According to HSE, tetragonal Hg3ZnSe4 (space group I-42m, No. 121) has a computed band-gap energy of 0.4 eV.
According to HSE, Na4Ag2MnCl8 (space group C2/m) has a computed direct band gap of 4.59 eV.
At the the study of a defect in HSE06 (with r2SCAN's lattice and size correction) level, Co on Ni's site in Zn2Ni3O8 (space group C2/m) shows a donor ionisation energy E_C − E_D calculated with HSE06 of 2.12 eV, a HSE06 defect acceptor level above the VBM of 1.31 eV and a HSE06 depth of the defect's deepest level from the nearer band edge of 1.08 eV.
According to r²SCAN, rhombohedral Co2Ga2GeAs (space group R3m, No. 160) has a density of 7.65 g/cm^3, a decomposition energy (negative if stable) of 160 meV atom⁻¹, an E_coh of 3.74 eV atom⁻¹ and a DOS at the Fermi level of 0.64 per eV per atom.
At the r²SCAN level, rhombohedral HfTa2N2 (space group R-3m, No. 166) shows a bulk modulus K of 287 GPa.
According to r²SCAN, the (110) surface plane of cubic La2BeGeO6 (space group Fm-3m, No. 225) has a γ_surf of 1.2 J m⁻².
At the HSE level, rhombohedral SnGe3O6 (space group R3, No. 146) shows a computed direct band gap of 4.28 eV and a computed E_g (with SOC) of 3.61 eV.
According to r²SCAN, the (001) surface plane of triclinic Ca17CuMo6O35F (space group P1, No. 1) (remark: may be polar) has a γ_surf of 1.0 J m⁻².
According to band alignment in G0W0 (on r2SCAN's bands), the (11-20) surface of BaSrNF (space group R3m) (remark: a learned potential puts a cut that couldn't be used 0.28 J/m² lower) has a quasiparticle ionisation energy (IE) from G_0W_0 of 3.12 eV and an EA (G0W0, most stable surface) of 0.33 eV.
According to r²SCAN, Sn7Nb12O44 (space group P-1) has a bulk modulus K of 139 GPa.
At the the study of doping limits (r2SCAN+rVV10, against HSE06's band edges) level, CuHg2AlTe4 (space group Pmn21) shows an n-type doping limit below the CBM of 0.42 eV and a p-type pinning energy relative to the VBM of 0.03 eV.
At the Slack's formula on r2SCAN's elastic constants level, monoclinic Li3Hf9Ni3Pd5PtAl3Sn6 (space group Cm, No. 8) shows a κ_L (Slack, 300 K) of 4.9 W/mK.
According to r²SCAN, tetragonal Sr2ThIr8PbGe2Si6 (space group P4/mmm, No. 123) has an enthalpy of formation of -0.8 eV atom⁻¹.
According to r2SCAN+rVV10, ScTe (space group P42/mcm) has an enthalpy of formation of -1.3 eV atom⁻¹.
At the HSE level, rhombohedral Al2S3 (space group R-3c, No. 167) shows a volume per atom of 17 Å³ per atom.
At the HSE level, Ta2SiTe4 (space group P21/c) shows a computed direct band gap of 0.67 eV and a computed E_g (with SOC) of 0.20 eV.
At the r²SCAN level, hexagonal NiZn2 (space group P63/mmc, No. 194) shows a volume per atom of 12 Å³ per atom.
According to r²SCAN, the (104) surface of Mg3Pd4Si (space group P4/mmm) has a γ_surf of 1.1 J m⁻².
According to r²SCAN, monoclinic Ca2TiGeO6 (space group P21/c, No. 14) has a volume per atom of 11 Å³ per atom.
At the r²SCAN level, tetragonal FeAl2Te4 (space group I-4, No. 82) shows a shear modulus G of 16 GPa and an E of 41 GPa.
According to r2SCAN+U+rVV10, the (10-1) surface plane of triclinic Ni(NO3)2 (space group P-1, No. 2) has a γ_surf of 0.3 J m⁻².
At the r²SCAN level, monoclinic RhPd2As6 (space group P21/c, No. 14) shows a density of 7.83 g/cm^3, a decomposition energy (negative if stable) of 10 meV atom⁻¹, an E_coh of 3.84 eV atom⁻¹ and a DOS at the Fermi level of 0.05 per eV per atom.
At the RPA, on RPBE's structures level, the (0001) surface plane of rhombohedral LaPd5Sb (space group R-3, No. 148) shows a ΔE_H* (RPA) of -0.60 eV, a CO adsorption energy (RPA) of -1.19 eV and an adsorption energy difference (H minus CO) in the random phase approximation of 0.59 eV.
At the GGA-PBEsol level, the (110) surface plane of cubic Hf2ReZn (space group Fm-3m, No. 225) shows a γ_surf of 2.1 J m⁻².
According to GGA-PBEsol, monoclinic NaTi2Ta2N5 (space group C2/m, No. 12) has a bulk modulus K of 248 GPa.
At the HSE06+D3 level, trigonal WMoSe3S (space group P-3m1, No. 164) shows a computed band-gap energy of 1.0 eV.
At the PET-MAD, on structures that it relaxed and DFT didn't level, the (001) surface plane of monoclinic Li2IrO3 (space group P21/m, No. 11) (remark: on (001), O next to Li, H to Li and O) shows a dissociation barrier of adsorbed H2O (MLIP, on MLIP-relaxed structures) of 0.18 eV and a transition-state energy for H2O dissociation (MLIP energies and geometries) of -0.76 eV.
At the r2SCAN+rVV10 level, trigonal NaLiSrZnAs2 (space group P3m1, No. 156) shows a computed band-gap energy of 0.4 eV.
According to r²SCAN, monoclinic Ba8Bi2O11 (space group P21/c, No. 14) (remark: without spin-orbit coupling) has a computed band-gap energy of 0.2 eV.
At the r²SCAN level, the (100) surface of Mn2C (space group I41/amd) shows an electron work function of 4.3 eV.
According to HSE, monoclinic Y23AgAl8O48 (space group Pm, No. 6) has a computed E_g (with SOC) of 1.73 eV.
At the r²SCAN level, trigonal Hg3W8S16 (space group P-3m1, No. 164) shows a net magnetic moment μ of 0.0 μB per atom.